Computed values

When the fcc Cu Σ11 (113)[1-10] symmetric tilt GB with B at the boundary (solute coverage 1.18 atoms/nm²) is calculated with DFT-r2SCAN (remark: this method missed its lab check), the energy change on moving the solute from its most stable bulk Cu site to the most stable segregation site (negative if bound) is -1.19 eV.